Task: estimate the phonons alone in r²SCAN, at 300 K result for NaMg2RhPd2 (space group P4/mmm).
Answer: electron mean free path λ at room temperature (r2SCAN) 37.6 nm

Q: What does phonons alone in r²SCAN, at 300 K give for Ca2NiRhH5 (space group P4/mmm)?
A: The electron mean free path λ at room temperature (r2SCAN) is 33.9 nm.

Q: What does phonons alone in r²SCAN, at 300 K give for Hf₂TlC MAX phase?
A: The electron mean free path λ at room temperature (r2SCAN) is 18.0 nm.

Task: estimate the phonons alone in r²SCAN, at 300 K result for YbGaAl (space group P6₃mc).
Answer: electron mean free path λ at room temperature (r2SCAN) 24.2 nm

Task: estimate the phonons alone in r²SCAN, at 300 K result for LiPt₂Zn (space group Fm3̄m).
Answer: electron mean free path λ at room temperature (r2SCAN) 30.3 nm

Q: What does phonons alone in r²SCAN, at 300 K give for HfMoTe (space group P4/nmm)?
A: The electron mean free path λ at room temperature (r2SCAN) is 5.4 nm.

Task: estimate the phonons alone in r²SCAN, at 300 K result for ScRh₄In₃ (space group Im3̄m).
Answer: electron mean free path λ at room temperature (r2SCAN) 16.2 nm

Task: estimate the phonons alone in r²SCAN, at 300 K result for RbPd₂Sb₂ (space group C2/m).
Answer: electron mean free path λ at room temperature (r2SCAN) 6.4 nm

Task: estimate the phonons alone in r²SCAN, at 300 K result for ZrMoTc2 (space group Fm-3m).
Answer: electron mean free path λ at room temperature (r2SCAN) 20.5 nm

Q: What does phonons alone in r²SCAN, at 300 K give for LiMgPd₂ (space group Fm3̄m)?
A: The electron mean free path λ at room temperature (r2SCAN) is 45.6 nm.

Task: estimate the phonons alone in r²SCAN, at 300 K result for ZrTeSe (space group P3̄m1).
Answer: electron mean free path λ at room temperature (r2SCAN) 5.1 nm

Task: estimate the phonons alone in r²SCAN, at 300 K result for MgRh₂Ga (space group Fm3̄m).
Answer: electron mean free path λ at room temperature (r2SCAN) 34.0 nm

Task: estimate the phonons alone in r²SCAN, at 300 K result for ordered Hf₀.₅Ti₀.₅Os (space group P4/mmm).
Answer: electron mean free path λ at room temperature (r2SCAN) 66.5 nm

Task: estimate the phonons alone in r²SCAN, at 300 K result for AlB₂ (space group P6/mmm).
Answer: electron mean free path λ at room temperature (r2SCAN) 27.3 nm

Task: estimate the phonons alone in r²SCAN, at 300 K result for tetragonal GeP (space group I4mm).
Answer: electron mean free path λ at room temperature (r2SCAN) 18.0 nm

Q: What does phonons alone in r²SCAN, at 300 K give for Ni3Zn5 (space group Cmmm)?
A: The electron mean free path λ at room temperature (r2SCAN) is 12.2 nm.

Task: estimate the phonons alone in r²SCAN, at 300 K result for La₄SiTe₃ (space group I4/mmm).
Answer: electron mean free path λ at room temperature (r2SCAN) 8.3 nm

Q: What does phonons alone in r²SCAN, at 300 K give for RhSn (space group P-62m)?
A: The electron mean free path λ at room temperature (r2SCAN) is 25.9 nm.

Task: estimate the phonons alone in r²SCAN, at 300 K result for ThCoSi₃ (space group I4mm).
Answer: electron mean free path λ at room temperature (r2SCAN) 8.9 nm

Q: What does phonons alone in r²SCAN, at 300 K give for Ba₂AgS₂I₂ (space group I4/mmm)?
A: The electron mean free path λ at room temperature (r2SCAN) is 14.3 nm.

Q: What does phonons alone in r²SCAN, at 300 K give for HfBi (space group P4/nmm)?
A: The electron mean free path λ at room temperature (r2SCAN) is 6.1 nm.

Task: estimate the phonons alone in r²SCAN, at 300 K result for La₂TlH₂ (space group I4/mmm).
Answer: electron mean free path λ at room temperature (r2SCAN) 4.9 nm

Q: What does phonons alone in r²SCAN, at 300 K give for MgRh₄Al₃ (space group P4/mmm)?
A: The electron mean free path λ at room temperature (r2SCAN) is 72.9 nm.

Task: estimate the phonons alone in r²SCAN, at 300 K result for YTaC₂ (space group R3̄m).
Answer: electron mean free path λ at room temperature (r2SCAN) 8.6 nm

Task: estimate the phonons alone in r²SCAN, at 300 K result for MgIr₂Al (space group Fm3̄m).
Answer: electron mean free path λ at room temperature (r2SCAN) 50.0 nm

Task: estimate the phonons alone in r²SCAN, at 300 K result for Mg₃Sb (space group Pm3̄m).
Answer: electron mean free path λ at room temperature (r2SCAN) 14.9 nm

Q: What does phonons alone in r²SCAN, at 300 K give for SrIrSn2 (space group Cmcm)?
A: The electron mean free path λ at room temperature (r2SCAN) is 8.2 nm.

Task: estimate the phonons alone in r²SCAN, at 300 K result for LaInSb₂ (space group Cmcm).
Answer: electron mean free path λ at room temperature (r2SCAN) 9.9 nm

Q: What does phonons alone in r²SCAN, at 300 K give for YCuGa₃ (space group I4mm)?
A: The electron mean free path λ at room temperature (r2SCAN) is 12.2 nm.

Q: What does phonons alone in r²SCAN, at 300 K give for ScGaAl₂ (space group P4/mmm)?
A: The electron mean free path λ at room temperature (r2SCAN) is 18.0 nm.

Task: estimate the phonons alone in r²SCAN, at 300 K result for Ca₂Pd₃Au (space group R3̄m).
Answer: electron mean free path λ at room temperature (r2SCAN) 14.4 nm

Task: estimate the phonons alone in r²SCAN, at 300 K result for Lu2PS (space group P4/mmm).
Answer: electron mean free path λ at room temperature (r2SCAN) 10.8 nm